{"formula": "C₂H₁₄F₄O₅TeZr", "sg": "P1̄", "xc": "rVV10", "D_calc [g/cm³]": 2.543, "mean NN distance [Å]": 1.232, "a [Å]": 7.300, "b lattice parameter [Å]": 8.493, "c-axis length [Å]": 9.564, "Te-site bond distance averaged over the first neighbor shell [Å]": 1.925}
{"formula": "KAcFeH₆", "sg": "P3m1", "xc": "PBEsol", "D_calc [g/cm³]": 5.518, "mean NN distance [Å]": 1.820, "a [Å]": 5.029, "c-axis length [Å]": 4.507, "K-site bond length averaged over the 9 nearest neighbours [Å]": 2.616}
{"formula": "YGaSnSi", "sg": "P4/mmm", "xc": "r2SCAN", "D_calc [g/cm³]": 5.997, "mean NN distance [Å]": 2.897, "a [Å]": 4.315, "c-axis length [Å]": 9.083, "Sn-site bond length averaged over the 12 nearest neighbours [Å]": 3.294}
{"formula": "Ga5Al3P8", "sg": "Amm2", "xc": "r2SCAN", "D_calc [g/cm³]": 3.455, "mean NN distance [Å]": 2.363, "a [Å]": 3.862, "b lattice parameter [Å]": 15.44, "c-axis length [Å]": 10.92, "P-site bond length averaged over the 4 nearest neighbours [Å]": 2.364}
{"formula": "Al₄NbC₅", "sg": "I4/m", "xc": "r2SCAN", "D_calc [g/cm³]": 4.325, "mean NN distance [Å]": 2.126, "a [Å]": 6.787, "c-axis length [Å]": 4.348, "Al-site bond length averaged over the 6 nearest neighbours [Å]": 2.152}
{"formula": "Fe4IrPdSi2", "sg": "P-4m2", "xc": "PBEsol", "D_calc [g/cm³]": 9.977, "mean NN distance [Å]": 2.495, "a [Å]": 4.062, "c-axis length [Å]": 5.832, "Pd-site bond length averaged over the 8 nearest neighbours [Å]": 2.508}
{"formula": "CdGeTeO₆", "sg": "P312", "xc": "HSE06", "D_calc [g/cm³]": 6.273, "mean NN distance [Å]": 1.948, "a [Å]": 5.039, "c-axis length [Å]": 4.919, "Cd-site bond length averaged over the 6 nearest neighbours [Å]": 2.344}
{"formula": "ScSnIO6", "sg": "P312", "xc": "r2SCAN", "D_calc [g/cm³]": 5.785, "a [Å]": 5.352, "c-axis length [Å]": 4.473, "Sn-site bond length averaged over the 6 nearest neighbours [Å]": 2.103}
{"formula": "K₃BrI₂", "sg": "Imm2", "xc": "PBEsol", "D_calc [g/cm³]": 2.214, "mean NN distance [Å]": 3.247, "a [Å]": 5.417, "b lattice parameter [Å]": 16.38, "c-axis length [Å]": 7.622, "K-site bond length averaged over the 4 nearest neighbours [Å]": 3.324}
{"formula": "BaHfP2", "sg": "P4/nmm", "xc": "PBEsol", "D_calc [g/cm³]": 5.746, "mean NN distance [Å]": 2.615, "a [Å]": 4.844, "c-axis length [Å]": 9.307, "Hf-site bond length averaged over the 5 nearest neighbours [Å]": 2.512}
{"formula": "RbCaSbBr₆", "sg": "P312", "xc": "HSE06", "D_calc [g/cm³]": 3.318, "mean NN distance [Å]": 2.900, "a [Å]": 7.427, "c-axis length [Å]": 7.614, "Br-site bond length averaged over the 2 nearest neighbours [Å]": 2.860}
{"formula": "Fe₅PtPd₄", "sg": "Cmmm", "xc": "PBEsol", "D_calc [g/cm³]": 11.30, "mean NN distance [Å]": 2.641, "a [Å]": 3.777, "b lattice parameter [Å]": 18.89, "c-axis length [Å]": 3.706, "Pt-site bond length averaged over the 12 nearest neighbours [Å]": 2.657}